Computed values

## cubic Cr3Pt12V (No. 229)
DFT-LDA results
incompressibility: 289 GPa

## Y2Se2Te (Immm)
DFT-LDA results
incompressibility: 46 GPa

## AgBS2 (R3c)
r²SCAN results
incompressibility: 33 GPa

## orthorhombic Nb3TaW4 (No. 47)
HSE results
incompressibility: 255 GPa

## trigonal Ge2Se2SnTe (No. 156)
PET-MAD-S 1.6 (machine-learned potential) results
incompressibility: 28 GPa

## TiV2Mn (Immm)
GGA-PBEsol results
incompressibility: 197 GPa

## monoclinic Ca2PtSi (No. 11)
PET-OMAD-S (machine-learned potential) results
incompressibility: 57 GPa

## orthorhombic AgClI2Na2 (No. 71)
r²SCAN results
incompressibility: 23 GPa

## monoclinic CoGe4Pt7 (No. 6)
PET-OMat-S (machine-learned potential) results
incompressibility: 157 GPa

## orthorhombic CdSTe2Zn2 (No. 21)
MACE-MPA-0 (machine-learned potential) results
incompressibility: 53 GPa

## HfWN2 (P-6)
PET-MAD-S 1.6 (machine-learned potential) results
incompressibility: 283 GPa

## CoPd7Pt (Imm2)
PET-OMat-S (machine-learned potential) results
incompressibility: 168 GPa

## tetragonal CsI4MgRb (No. 107)
r²SCAN results
incompressibility: 13 GPa

## cubic As4La3U (No. 221)
r²SCAN results
incompressibility: 69 GPa

## tetragonal InMg2Y3 (No. 123)
GGA-PBEsol results
incompressibility: 51 GPa

## RbLi2AcBi2 (C2/m)
GGA-PBEsol results
incompressibility: 22 GPa